| Formula | Symmetry | Case | Method | Remark | Result |
|---|---|---|---|---|---|
| 4H-SiC | P6₃mc | Pd-for-Si substitution, Si(h) site, total magnetization 2 μ_B (q = 0) and 3 μ_B (q = -1) | HISS | this method missed its lab check | acceptor level (-/0) above E_v 1.69 eV; acceptor level (-/0) below E_c 1.99 eV |
| substitutional defect Rh_Pt in an unsupported 1T-PtSe₂ sheet one monolayer thick | - | - | HSE06 hybrid DFT | such values missed their lab check | donor level (0/+) above E_v -0.18 eV; donor level (0/+) below E_c 2.16 eV; absolute (+1/0) transition level (vacuum level = 0) -6.31 eV; acceptor level (-/0) above E_v 0.54 eV; acceptor level (-/0) below E_c 1.43 eV; absolute (0/-1) transition level (vacuum level = 0) -5.59 eV |
| monoclinic HfO2 | P21/c | Cu on Hf's site, in its lowest form at each charge | DD-r2SCAN | the spin is unsure; not checked against measurements | double acceptor level (2-/-) above E_v 2.06 eV; linear pressure coefficient of ε(-1/-2) − E_VBM 30 meV/GPa; pressure coefficient of the (-1/-2) transition level relative to the conduction band, as depth below the CBM -22 meV/GPa |
| single N-for-O substitution in an amorphous oxide with cation composition In:Ga:Zn = 4:2:3 | - | where the removed O had bonds to Ga (1.82 Å), Zn (1.97 and 2.02 Å) and In (2.26 Å) | HSE06 hybrid DFT | a learned potential made the glass; not checked against measurements, and a related check on crystals missed; one site in one model | transition level (-/+) above E_v 1.24 eV |
| argutite (GeO₂) | - | S-for-O substitution | r2SCAN with HSE06 band edges | the host's gap may be too narrow | double donor level (+/2+) above E_v 0.64 eV; double donor level (+/2+) below E_c 3.12 eV; donor level (0/+) above E_v 1.48 eV; donor level (0/+) below E_c 2.28 eV |
| zinc-blende ZnTe | - | C-for-Te substitution | HSE06 hybrid DFT | spin-orbit coupling matters here, and is left out; may be too deep; a less sure level | acceptor level (-/0) above E_v 0.06 eV; acceptor level (-/0) below E_c 2.27 eV |
| h-BN | P6₃/mmc | Sb-for-B substitution | r2SCAN+rVV10 with HSE06 band edges | the host's gap may be too narrow | donor level (0/+) above E_v 0.71 eV; donor level (0/+) below E_c 4.80 eV; transition level (2-/0) above E_v 4.89 eV; transition level (2-/0) below E_c 0.63 eV |
| monoclinic ZrO₂ | - | Ta in an interstitial position | DD-RSH-CAM | a lower state may be missing; spin-orbit coupling matters here, and is left out; less sure for a partly filled d or f shell; an unsure finite-size correction; this method missed its lab check | transition level (4+/5+) above E_v 2.94 eV; transition level (4+/5+) below E_c 3.35 eV |
| beta-Si₃N₄ | - | Fe in an interstitial position, spin-polarized, total moment 2 μB at charge state 0 and 3 μB at charge state -1, not the lowest-energy structure but a metastable one at charge state 0 | r2SCAN meta-GGA | a lower electronic state was found; this method missed its lab check | acceptor level (-/0) above E_v 2.17 eV; acceptor level (-/0) below E_c 2.82 eV |
| GaInZnO₄ | R3m | Pb-for-In substitution | DD-RSH-CAM | spin-orbit coupling matters here, and is left out; the host's gap may be too wide; this method missed its lab check | transition level (-/+) above E_v 3.82 eV; transition level (-/+) below E_c 0.65 eV |
| anatase (TiO₂) | - | Ru-for-Ti substitution | DD-RSH-CAM | less sure for a partly filled d or f shell; a charge may not be stable | transition level (3+/4+) above E_v 0.18 eV; transition level (3+/4+) below E_c 4.48 eV; triple donor level (2+/3+) above E_v 1.05 eV; triple donor level (2+/3+) below E_c 3.61 eV; double donor level (+/2+) above E_v 1.24 eV; double donor level (+/2+) below E_c 3.42 eV |
| Nb_Mo in free-standing monolayer 2H-MoS₂ | - | - | r2SCAN+rVV10 with spin–orbit coupling | such values missed their lab check | donor level (0/+) above E_v -0.32 eV; donor level (0/+) below E_c 2.05 eV; absolute (+1/0) transition level (vacuum level = 0) -6.44 eV; acceptor level (-/0) above E_v 0.50 eV; acceptor level (-/0) below E_c 1.23 eV; absolute (0/-1) transition level (vacuum level = 0) -5.62 eV |
| monoclinic Ga₂O₃ | - | Na-for-Ga substitution, most stable geometry for each charge state | HSE06 hybrid DFT | not checked against measurements | double acceptor level (2-/-) above E_v 1.42 eV; linear pressure coefficient of ε(-1/-2) − E_VBM 1 meV/GPa; pressure coefficient of the (-1/-2) transition level relative to the conduction band, as depth below the CBM 46 meV/GPa |
| two adjacent S vacancies on the same face of suspended single-layer 1T-SnS₂ | - | - | rev-vdW-DF2 | a carrier spreads over the cell; such values missed their lab check | double donor level (+/2+) above E_v 0.50 eV; double donor level (+/2+) below E_c 0.98 eV; absolute (+2/+1) transition level (vacuum level = 0) -6.45 eV |
| NH₂_S defect in free-standing single-layer 2H-WS₂ | - | - | rev-vdW-DF2 | such values missed their lab check | donor level (0/+) above E_v 1.00 eV; donor level (0/+) below E_c 0.87 eV; absolute (+1/0) transition level (vacuum level = 0) -4.93 eV; acceptor level (-/0) above E_v 1.73 eV; acceptor level (-/0) below E_c 0.14 eV; absolute (0/-1) transition level (vacuum level = 0) -4.20 eV |
| N substitutional at the Mo site of freestanding single-layer MoSi₂N₄ | - | - | dielectric-dependent range-separated hybrid r2SCAN | such values missed their lab check | double acceptor level (2-/-) above E_v 2.68 eV; double acceptor level (2-/-) below E_c 0.17 eV; absolute (-1/-2) transition level (vacuum level = 0) -3.35 eV |